amorphous InGaZnO4 generated with a cooling rate of 270 K/ps, Zn atom (bonded to 4 O at 2.00 to 2.01 Å), defect-free, melt-quenched sample 3 by DFT-r2SCAN (remark: such values missed their lab check; a learned potential made the glass) -> C_Q (e²qQ/h) of ⁶⁷Zn 16.1 MHz, quadrupolar asymmetry 0.37
amorphous SiO2 with 4.1 OH per nm², tricarbonyl(1,3-cyclohexadiene)ruthenium adsorbed on a full inhibitor layer of acetic acid (bound by AcOH + OH* → C2H3O2* + H2O; 3.4 per nm²), less one molecule per cell,, 1.45 nm² cell by transition-state theory on rev-vdW-DF2//r2SCAN+rVV10 (remark: not checked against measurements; one patch of a glass that a learned potential made; the slab has a lower form; with estimated vibrations) -> log10 k_des (k_des in s⁻¹) for desorption of the intact molecule at 150 °C 12.6
Si(100)-(2×1) with coadsorbed NH2 and H (one pair per dimer, all NH2 along one edge of the dimer row), band of the Si-H stretch of SiH bonded to three Si (3 modes per cell) at the reacting site before the step N-H* + HfCl4 → N-HfCl3* + HCl, simulation cell of 1.2 nm² by rev-vdW-DF2 -> intensity-weighted band centre (harmonic) 2050 cm^-1
freestanding HfO2 membrane with (011) faces and 8 cation layers, derived from the centrosymmetric Pbcn polymorph, clean slab, indexed to a 4.9 × 5.7 × 5.2 Å bulk cell by PBEsol on r2SCAN+rVV10 geometries (remark: not checked against measurements) -> surface energy σ (mean of both faces) 1.70 J m-2, E − E(bulk monoclinic P21/c) 634.9 meV per cation, ΔE_bulk of the parent phase relative to the m-phase (P21/c) 133.1 meV per cation, absolute vacuum-level difference between the two surfaces 0.00 eV